First-principles data

Within PET-OMat-S (machine-learned potential), CoSb6S2 in P-62m is found to have a volume of 23.9 Å³/atom.
Within PBEsol, hexagonal LaNi4Ga intermetallic in P-6m2 is found to have an energy of formation of -0.42 eV/atom.
Within revPBE+D3(BJ), trigonal lead cadmium iodide (PbCdI4) in P3m1 (+1.2% biaxial strain in the (0001) plane) is found to have an energy relative to the unstrained cell of 1.161 meV/atom and a mean in-plane stress, positive in tension of 0.428 GPa.
orthorhombic lithium silver gold bromide (Li3AgAuBr5) in Imm2 was studied in PBE+D3(BJ) (remark: without LO-TO splitting), where its top optical phonon equals 277 cm-1.
Within PBEsol, CoIrPAs in Pmm2 is found to have an energy of formation of -0.29 eV/atom.
Within PBEsol, orthorhombic osmium selenide (OsSe2) in Pnnm is found to have a bulk modulus of 163 GPa.
Within PBE0@PBE, orthorhombic GeC2O6 in C222 is found to have a computed band gap of 7.23 eV.
beta-quartz SiO2 was studied in PBE, where its computed band gap equals 5.54 eV. As measured, SiO2 (phase not stated) has a band gap of 9.0 eV (indirect).
Within PBE, orthorhombic TiGeSi in F222 (-3% uniaxial strain along [001]) is found to have a computed band gap of 0.00 eV.
Within PBE, rhombohedral In3AlP2As2 in R3m is found to have a volume of 26.4 Å³/atom.
Within PBE+D3, tetragonal cadmium zinc sulfide (CdZnS2) in P-4m2 (remark: without LO-TO splitting) is found to have a top optical phonon of 308 cm-1.
monoclinic Cd2Sn2AsP3 in Pc was studied in PBE, where its energy of formation equals -0.10 eV/atom.